First-principles data

polar orthorhombic ZrO2 (space group 29) with cation-site Mg at 6.25% and compensating O vacancies on 3.12% of the O sublattice, (111) film at 0% biaxial strain, one quasi-random Zr30Mg2O62 cell, uniform polarization reversal through the tetragonal structure
functional: PBEsol
remark: the same calculation in r2SCAN+rVV10 missed its lab check; the tetragonal structure is distorted; real films switch at far lower fields
ideal coercive field from the steepest point of the switching energy profile, forward: 6.8 MV/cm
E_c,int from the path's maximum slope, backward direction: 5.8 MV/cm